{"compound": "wurtzite ZnO", "system": "(In_Zn–v_Zn) defect complex, charge 0, spin 1/2, about C1 symmetry, nucleus: O with 4 Zn at 1.96 to 1.98 Å, 3.0 Å from the atom with the most spin", "method": "HSE", "net p spin on the atom (in its PAW sphere) [electrons]": 0.029}
{"compound": "a-InGaZnO₄ (cooling rate 3 K/ps)", "system": "O atom (bonded to 1 In and 2 Ga; 3.15 Å from the defect) at an O vacancy holding one H (charge +1; as H on metal; the missing O was bonded to 2 Ga and 1 Zn; nearest metals Ga at 1.7 Å, Zn at 1.8 Å, Ga at 2.1 Å, Zn at 3.6 Å and In at 3.6 Å)", "method": "HSE06 on r2SCAN geometries", "remark": "such values missed their lab check; a learned potential made the glass; includes a lasting rearrangement of the glass", "quadrupole coupling C_Q of ¹⁷O [MHz]": 5.02}
{"compound": "amorphous In2O3", "system": "O atom (bonded to 4 In at 2.10 to 2.21 Å) (the lower in coupling of 2 such), defect-free, quenched sample 4", "method": "HSE06 on r2SCAN geometries", "remark": "such values missed their lab check; a learned potential made the glass", "quadrupole coupling C_Q of ¹⁷O [MHz]": -2.03}
{"compound": "diamond-cubic Ge", "space_group": "Fd-3m", "system": "Pt on Ge's site, neutral, 1e20 defects/cm³", "method": "r2SCAN + T-matrix and Boltzmann transport", "remark": "this method missed its lab check; rough, as its electronic state depends on the k-points", "lattice thermal conductivity at 300 K (with only the defect's mass change) [W/(m K)]": 39.8, "lattice thermal conductivity at 300 K (with only the defect's force-constant change) [W/(m K)]": 20.8}
{"compound": "short-circuited Pd(001)/BaTiO₃(001)/Pd(001) capacitor with a tetragonal P4mm film", "system": "17 cation planes thick, ending in TiO2, fcc Pd strained to fit the film, abrupt single-domain model", "method": "TASK on r2SCAN+rVV10 geometries", "remark": "the same calculation in r2SCAN+rVV10 missed its lab check; carriers spilled into the film in r2SCAN+rVV10, so barriers and fields reflect a pinned band edge, not the interface; includes any change in the interface's bonding", "change in the electron barrier on polarization switching (pointing away from the electrode minus toward it) [eV]": 0.78}
{"compound": "gas-phase reaction SiPh(OMe)3 + H2O → SiPh(OH)(OMe)2 + MeOH", "method": "PBE0-D3(BJ)", "remark": "not checked against measurements", "reaction enthalpy at 298 K [kJ/mol]": 2.7, "reaction entropy at 298 K and 1 bar [J/(mol K)]": 15}
{"compound": "dissociation step *CHC → *CH + *C on the (110) facet of W", "method": "RPBE//rev-vdW-DF2", "remark": "not checked against measurements", "reaction energy (each species adsorbed separately) [eV]": -0.01}
{"compound": "amorphous In-Ga-Zn oxide (In:Ga:Zn = 2:1:1)", "system": "In atom (neighbours O at 2.09, 2.16, 2.17, 2.24 and 2.33 Å; H at 1.88 Å; nearest metal Ga at 3.07 Å; 1.88 Å from the defect) at interstitial H (charge -1; as H on metal; nearest metals In at 1.9 Å, In at 1.9 Å, In at 2.9 Å, Zn at 3.3 Å and Ga at 3.4 Å)", "method": "HSE06 on r2SCAN geometries", "remark": "such values missed their lab check, which had only other elements; a learned potential made the glass; usually not the lowest form at this charge", "quadrupole coupling C_Q of ¹¹⁵In [MHz]": -154, "field-gradient asymmetry η": 0.12}
{"compound": "a-MgSiO₃", "system": "reaction Si-O + HF → Si-F + H-O of one molecule with one Si-O bond, at one 1.59 Å bond picked for a low transition state, with the attacked Si bonded to 4 O, and the leaving O to 1 Si and 2 Mg at angles of 90° and 135° to the bond, at the transition state", "method": "r2SCAN+rVV10", "remark": "a learned potential made the glass; other bonds change too; the highest of 2 saddles; the attacked bond doesn't fully break", "imaginary wavenumber with the rest of the glass held still [cm-1]": 67, "distance from the attacked Si to the leaving O [Å]": 1.68, "distance from the attacked Si to the molecule's F [Å]": 2.17, "distance from the molecule's F to the transferred H [Å]": 1.58, "distance from the leaving O to the transferred H [Å]": 1.00}
{"compound": "Al(111) slab, initially bare, with I surface coverage of 7.3 atoms per square nanometre", "system": "lateral cell area of 0.83 nm²", "method": "r2SCAN+rVV10", "remark": "a rebuilt layer, which a real surface needn't reach", "mean Bader charge before the modification (lifted surface Al bonded to 4 I of the added atoms) [e]": 0.01, "mean Bader charge after the modification (lifted surface Al bonded to 4 I of the added atoms) [e]": 2.19}
{"compound": "clean W(110) vs. a-Si₃N₄ bearing 4.3 NH₂/nm² and 4.3 NH/nm²", "system": "initial uptake of MoCl5 after the inhibitor acetic acid (100 Pa; a full layer wherever it stays), precursor pressure at the surface 10 Pa", "method": "transition-state theory on r2SCAN+rVV10 (no better than guessing on published processes)", "remark": "this method missed its lab check on sticking probabilities; first steps on ideal surfaces, not a film's selectivity; one patch of a glass that a learned potential made; the limits are for a further step that takes 1 s or no time; the slab has a lower form; this approach missed its lab check on selectivity; uptake on Si3N4 is rough; uptake on W(110) may be too low", "lower limit of log10 of the uptake rate on W(110) over that on Si3N4 (250 °C)": -14.7, "upper limit of log10 of the uptake rate on W(110) over that on Si3N4 (250 °C)": 2.2}
{"compound": "β-Si₃N₄(0001) with 6.0 surface NH₂ and 6.0 surface NH species per square nanometre", "system": "reaction N-WCl4* + NH3 → N-WCl3(NH2)* + HCl (co-reactant's ligand exchange; following N-H* + WCl5 → N-WCl4* + HCl; the grafted W is bonded to one N of the surface; one surface proton has also moved), 1.50 nm² slab cell", "method": "r2SCAN+rVV10", "remark": "this method missed its lab check on barriers", "activation barrier (from the adsorbed state) [eV]": 1.17, "transition-state energy (relative to the separated reactants) [eV]": 0.19, "reverse barrier (from an intermediate) [eV]": 0.59, "overall barrier (largest rise from any state to a later one, desorption included) [eV]": 1.72}